DFT results

With the study of a defect (r2SCAN, against HSE06's band edges), we obtain for a Cl interstitial defect in RaSi5PN9 in Pmn2_1 a defect's formation energy in mid-gap, under the growth that favours it of 5.40 eV and a mid-gap cost of interstitial Cl from its element of 2.27 eV.

With the study of a defect (r2SCAN, against HSE06's band edges, with one trapped carrier's self-interaction removed), we obtain for a Mg-on-Ga substitution in Zn3Ga4Ge3N10 in P1 a defect's formation energy in mid-gap, under the growth that favours it of 1.13 eV.

Calculations on C on N's site in MoSi2N4 in R3m with the study of a defect (r2SCAN+rVV10, against HSE06's band edges) yield a defect's formation energy in mid-gap, under the growth that favours it of 1.72 eV.

Calculations on a N-on-O substitution in Sr2WO5 in P2_1/c with the study of a defect (r2SCAN, against HSE06's band edges, with one trapped carrier's self-interaction removed) yield a defect's formation energy in mid-gap, under the growth that favours it of 0.67 eV.

Calculations on a H interstitial defect in In6AsP5 in P3m1 with the study of a defect (r2SCAN+rVV10, against HSE06's band edges) yield a defect's formation energy in mid-gap, under the growth that favours it of 1.70 eV.

With the study of a defect (r2SCAN, against HSE06's band edges), we obtain for a H interstitial defect in Mg2Se3S in R-3 a defect's formation energy in mid-gap, under the growth that favours it of 1.22 eV.

Calculations on interstitial H in Au3TaTe4 in P-43m with the study of a defect (r2SCAN+rVV10, against HSE06's band edges) yield a defect's formation energy in mid-gap, under the growth that favours it of 1.10 eV.

Calculations on a Na-on-Hg substitution in mercury(II) iodide in Ibam with the study of a defect (r2SCAN+rVV10, against HSE06's band edges) yield a defect's formation energy in mid-gap, under the growth that favours it of 0.65 eV.

With the study of a defect (r2SCAN, against HSE06's band edges), we obtain for a Sb-on-Te substitution in Mg3ZnTe4 in Pmn2_1 a defect's formation energy in mid-gap, under the growth that favours it of 0.86 eV.

Calculations on a H interstitial defect in Cu3Be2B3Te8 in P-4 with the study of a defect (r2SCAN+rVV10, against HSE06's band edges) yield a defect's formation energy in mid-gap, under the growth that favours it of 1.03 eV.

With the study of a defect (r2SCAN+rVV10, against HSE06's band edges), we obtain for a H interstitial defect in gallium monochloride in Cmcm a defect's formation energy in mid-gap, under the growth that favours it of 0.92 eV.

Calculations on a Sb-on-Te substitution in Si4Te5Se3 in I-4 with the study of a defect (r2SCAN, against HSE06's band edges) yield a defect's formation energy in mid-gap, under the growth that favours it of 1.48 eV.